DFT results

## ZB gallium arsenide, As_Ga-Ga_As complex, charge -1, spin 1/2, about C3v symmetry, nucleus: Ga with 3 Ga at 2.39 Å and 1 As at 2.49 Å, part of the defect, 4.03 Å from the atom with the most spin
r²SCAN on HSE06 geometries results
remark: this charge is never the stable one; the isotropic part lacks core polarization; in a test radical the isotropic part was over 25% off the all-electron value
isotropic hf interaction constant a of ⁶⁹Ga: -21.2 MHz
axial hyperfine coupling constant b of ⁶⁹Ga (with A∥ = a + 2b): 9.71 MHz

## reaction Ru(CH3)Cp(CO)2(g) + 2 HCHO(g) → Ru(s) + 3 C2H2(g) + 4 CO(g) + 3 H2(g)
r²SCAN+rVV10//rev-vdW-DF2 results
remark: this method missed its lab check, putting depositions too far uphill
E_elec(products) − E_elec(reactants): 9.99 eV
ΔrG at 200 °C, pi = 1 bar for every gas: 4.31 eV
ΔrG at 300 °C, pi = 1 bar for every gas: 3.31 eV
ΔrG at 400 °C, pi = 1 bar for every gas: 2.31 eV

## hydroxylated m-HfO2(-111) termination (per nm²: 2.3 terminal OH, 2.3 μ-OH, 2.3 H2O), N atom (bonded to 2 H and C, and to Hf of the surface; donating an H bond to O) of intact adsorbed aniline, at a coverage of 0.76/nm²
PBEsol ΔSCF on r²SCAN+rVV10 geometries results
remark: not checked against measurements
N 1s core-level shift (CLS) referenced to N bonded to 2 H and C in a free aniline molecule: -0.34 eV

## SiO2/Si(110), Si atom (bonded to 4 Si at 2.34 to 2.36 Å; 3.8 Å from the defect's centre; 6.5 Å into the Si from the other interface) at a Si vacancy (charge -1; spin moment 1 μB; 8.6 Å into the Si from the interface) in a stack
HSE06 ΔSCF results
remark: atoms' shifts narrowly missed their lab check; one small model of the interface; the mean of any spin-split line; the frozen core made Si's shifts 12% too large in test molecules
Si 2p BE shift vs. the same atom without the defect: -0.45 eV

## Si2N2O in Cmc21, cleavage on the (100) plane, sinoite structure, axes c < b < a, a cut that shares one atomic plane's atoms between the two sides, with O outermost on both sides
r²SCAN results
remark: not checked against measurements; may depend on the slab's thickness; the clean faces are a reconstruction, which may need heat to form; the slab may have begun to change phase, so it may depend on the thickness
relaxed cleavage energy (sum over both faces, 1×1 cell): 4.54 J/m2

## H–Si(100)(2×1) with one Si–H bond per dimer atom, band of the bend of CH bonded to two C (the 5th highest in wavenumber of 7 such; 2 modes per cell) at the reacting site after the step Si-H* + CoCp2 → Si-C5H5* + CoH(C5H5), supercell cross-section 1.2 nm²
GGA-PBEsol results
remark: not checked against measurements; the product may have lower forms; rough, from few k-points
IIR per cell (in-plane, x + y): 110 km/mol

## polar orthorhombic (Pca21) Hf0.5Zr0.5O2 with Ag on 6.25% of the cation sites and compensating vacancies on 4.69% of the O sites, cell relaxed to zero stress, single Hf15Zr15Ag2O61 SQS, all units switched together through Pbcm, oxygen penetrating the cation planes
GGA-PBEsol results
remark: the same calculation in r2SCAN+rVV10 missed its lab check; real films switch at far lower fields
ideal coercive field from the steepest point of the switching energy profile, forward: 21.9 MV/cm
theoretical intrinsic coercivity from the steepest slope of the polarization-reversal path, backward: 17.3 MV/cm

## Si3H8* + Br* → SiH3SiH2SiH2* + HBr* on Si-terminated tetragonal WSi2(112) at a precoverage of 6.4 Br/nm², cell cross-section 1.24 nm^2
r²SCAN+rVV10//rev-vdW-DF2 results
remark: not checked against measurements; the surface itself rearranges; the layer rearranges into a higher form than its reference, and a lower one may exist; the layer rearranges into a lower form than its reference; the layer has a lower arrangement that the search missed
ΔrE for separately adsorbed species: 1.40 eV

## amorphous ternary oxide containing indium and gallium in a mole ratio of 3 to 1, H atom (of a hydroxyl; nearest O at 0.977 and 1.93 Å; its O has In at 2.19 Å (which has 6 O), In at 2.26 Å (7 O), In at 2.26 Å (5 O)) at interstitial H (charge -1; as a hydroxyl; nearest metals In at 2.4 Å, Ga at 2.6 Å, In at 2.6 Å, In at 2.7 Å and In at 2.8 Å)
HSE06 on r²SCAN geometries results
remark: such values missed their lab check, which had only other elements; a learned potential made the glass; it may ionize in a larger cell; metals trap two of the electrons, and in HSE06 such forms are almost never as stable as charge +1
²H QCC (C_Q): 0.260 MHz
electric field gradient asymmetry parameter: 0.04

## amorphous In-Ga oxide (In:Ga = 1:1), In atom (bonded to 5 O; 3.64 Å from the defect) at an O vacancy (charge +2; the missing O was bonded to 3 In and 1 Ga; nearest metals In at 2.0 Å, In at 2.1 Å, Ga at 2.3 Å, In at 2.5 Å and Ga at 3.3 Å)
r²SCAN results
remark: not checked against measurements; a learned potential made the glass; without the cell's charged background, about 0.2 eV higher per unit of positive charge; with the core hole its sign may differ
In 1s binding energy shift without final-state effects, relative to the In average in the defect-free film: 0.40 eV
initial-state chemical shift of the In 1s XPS binding energy from the same atom's defect-free value: 0.01 eV

## clean (10-10) surface of AlN, surface Al atom (bonded to 3 N, and to F of the adsorbate; 0.8 Å below the adsorbate-free surface's top heavy atom; one of 3 alike) beside reacted F2 (split into 2 × F (on Al)), at a coverage of 1.08/nm²
r²SCAN ΔSCF on r²SCAN+rVV10 geometries results
remark: its lab check passed, but had no case like this; other products may be lower
EB(Al 2p3/2) − EB(substrate Al 2p3/2): 0.63 eV
Al 2p3/2 initial-state shift vs. the substrate line: 0.29 eV
ΔBE_final(Al 2p3/2) vs. substrate peak: 0.34 eV

## rhodium silicide in No. 62, interstitial Br diffusion, in its equilibrium configuration Br kicks out a host Si atom and occupies its site
r²SCAN+rVV10 on rescaled r²SCAN geometries results
remark: not checked against measurements; the lowest interstitial has a host atom off its site, which may take a high barrier to reach; the small cell strains the interstitial, raising its energy; the small cell strains the saddle, raising its energy; a lower path may have been missed
diffusion barrier along [010] without ZPE correction: 2.22 eV
migration energy Em along [010] including r2SCAN ZPE: 2.21 eV

## cubic scandium oxide in No. 206, Br_O
HSE results
remark: this method missed its lab check on levels
ZPL energy for hole capture by the 0 charge state: 5.01 eV
lattice relaxation energy for hole capture by the 0 charge state: 1.08 eV
avg. phonon energy (h⁺ capture at q = 0): 62 meV
S (Huang–Rhys, lower bound) for h⁺ capture at q = 0: 17.4
classical barrier ΔEb for non-radiative hole capture in the 0 charge state: 3.55 eV
peak photon energy emitted if hole capture by the 0 charge state is radiative: 3.92 eV

## indium phosphide in No. 216, Si_P at the P core of the Lomer edge dislocation, Burgers vector 1/2⟨110⟩, line along ⟨110⟩, glide plane (001), core structure: 5/7 ring, one defect per 16.7 Å of line
r²SCAN results
remark: the crystal between the cell's cores is strongly sheared
nearest-neighbor distance of Si at the dislocation core, charge state -1: 2.29 Å
Löwdin charge on Si at the dislocation core in charge state -1: -0.11 e
distance r from the core center, most stable site, charge state -1: 1.1 Å
Voronoi excess volume, before segregation, of its most favourable core site at charge -1: -3.0 %

## *HCHO → *HCO + *H on Ni2Al3(10-11) (Al-terminated)
rev-vdW-DF2 results
remark: the barrier may be too low, as DFT didn't follow the whole path
carbon-hydrogen distance in the activated complex (bond being broken): 1.88 Å
modulus of the imaginary harmonic frequency of the transition structure on a rigid slab: 470 cm⁻¹
transition-state net Bader charge of the adsorbate: -1.66 e
ZPE(TS) − ZPE(reactant state): -0.16 eV

## amorphous ternary oxide containing gallium and zinc in a mole ratio of 1 to 5, Ga atom (bonded to 4 O; 2.43 Å from the defect) at interstitial H (charge -1; as a hydroxyl; nearest metals Ga at 2.4 Å, Zn at 2.6 Å, Zn at 2.7 Å, Zn at 2.8 Å and Zn at 2.8 Å)
r²SCAN results
remark: not checked against measurements; a learned potential made the glass; metals trap two of the electrons, and in HSE06 such forms are almost never as stable as charge +1; includes a lasting rearrangement of the glass; without the cell's charged background, about 0.2 eV higher per unit of positive charge; with the core hole its sign may differ
Ga 1s binding energy shift without final-state effects, relative to the Ga average in the defect-free film: 0.09 eV
initial-state chemical shift of the Ga 1s XPS binding energy from the same atom's defect-free value: 0.07 eV

## TiN(111) with a full NH adlayer extending the nitrogen sublattice, Mg atom (in C5H5Mg; bonded to 5 C, and to 3 N of the surface) of the adsorbed product of the step N-H* + MgCp2 → N-Mg(C5H5)* + CpH, at a coverage of 1.08/nm²
r²SCAN ΔSCF on r²SCAN+rVV10 geometries results
remark: its lab check passed, but had no case like this; an idealized termination; its calibration, in a metal, may not carry over; the product may have lower forms
Mg 2p3/2 core-level binding energy relative to EF (calibrated against one experimental peak): 50.50 eV

## amorphous InGaZnO_x (In/Ga/Zn molar ratio 10/1/1), Ga atom (bonded to 5 O; 2.84 Å from the defect) at an O vacancy holding one H (charge +1; as H on metal; the missing O was bonded to 2 Ga and 1 Zn; nearest metals Ga at 1.8 Å, Zn at 1.9 Å, Ga at 2.8 Å, Ga at 3.2 Å and In at 3.5 Å)
HSE06 on r²SCAN geometries results
remark: such values missed their lab check; a learned potential made the glass
⁷¹Ga quadrupole coupling constant (C_Q): 24.2 MHz

## SrTiO3 in the amorphous state, reaction Ti-O + NH3 → Ti-NH2 + H-O of one molecule with one Ti-O bond, at one 1.98 Å bond picked for a low transition state and for a low product, with the attacked Ti bonded to 5 O, and the leaving O to 3 Ti and 1 Sr at angles of 96°, 107° and 156° to the bond
rev-vdW-DF2 on r²SCAN+rVV10 geometries results
remark: the same calculation in r2SCAN+rVV10 missed its lab check on reaction energies; a learned potential made the glass; other bonds change too; the search is unsure in glasses with a metal; the attacked bond doesn't fully break
product-state energy with the free molecule plus empty glass as the zero of energy (negative = more stable): 0.16 eV

## bare 4H-SiC(11-20), surface C atom (bonded to H and 3 Si; level with the adsorbate-free surface's top heavy atom) beside reacted HBr (split into Br (on Si) and H (on C)), coverage 0.93 per nm²
r²SCAN ΔSCF on r²SCAN+rVV10 geometries results
remark: its lab check passed, but had no case like this; other products may be lower
BE(C 1s) relative to E_vac of the surface prior to adsorption (single-line experimental calibration): 288.77 eV
EB(C 1s) − EB(substrate C 1s): 0.96 eV
C 1s initial-state shift vs. the substrate line: 0.72 eV
ΔBE_final(C 1s) vs. substrate peak: 0.24 eV

## Cl-decorated MoS2 single layer, 8.6 Cl adatoms per nm², 1.40 nm^2 surface supercell
r²SCAN+rVV10 results
remark: a rebuilt layer, which a real surface needn't reach; its electronic state is in doubt
average Bader charge of added Cl bonded to 1 Mo, at least one of which lies more than 0.6 Å above it: -0.43 e
average bond distance r(Cl–Mo) for added Cl located more than 0.6 Å below the topmost of its 1 bonded Mo: 2.235 Å

## gaseous Ir(CH3C(O)O)F5
ωB97X-D3(BJ) results
dipole moment μ: 8.10 D

## outward diffusion of F at the Cu(111) surface, the most weakly bound atom of an adsorbed layer of 5.9 F atoms/nm² (3 per cell), with the others left on the surface, from its most stable site up to 2.15 Å deep to that on the surface
BEEF-vdW + harmonic transition-state theory on rescaled rev-vdW-DF2 geometries and vibrations results
remark: not checked against measurements; a host atom moved far off its site; metastable, as a structure with another adatom moved lies lower; a lower route may have been missed; rough, as the saddle is mainly a motion of other atoms; the saddle leads to a state with another adatom moved
lg(k/s⁻¹) at 200 °C: 12.0
lg(k/s⁻¹) at 300 °C: 12.1
lg(k/s⁻¹) at 400 °C: 12.2

## amorphous InGaZnO_x (In/Ga/Zn molar ratio 5/1/6), H atom (neighbours In at 1.79 Å (which has 4 O); nearest O at 2.47 and 2.52 Å) at an O vacancy with one H 2.7 Å away (charge -1; as H on metal; the missing O was bonded to 2 In and 2 Zn; the metals nearest to the vacant site are In at 1.7 Å, Zn at 1.9 Å, In at 2.0 Å, Zn at 2.7 Å and Ga at 3.6 Å)
r²SCAN results
remark: such values missed their lab check, which had only other elements; a learned potential made the glass; it may ionize in a larger cell; metals trap two of the electrons, and in HSE06 such forms are almost never as stable as charge +1
²H QCC (C_Q): 0.043 MHz
electric field gradient asymmetry parameter: 0.15